First-principles data

At the WC level, cubic Be4Se3O [#215] (remark: doubtful: it includes the strain energy of another functional's geometry) shows a formation energy referenced to the F-43m phases of BeSe and BeO of 252.9 meV atom⁻¹.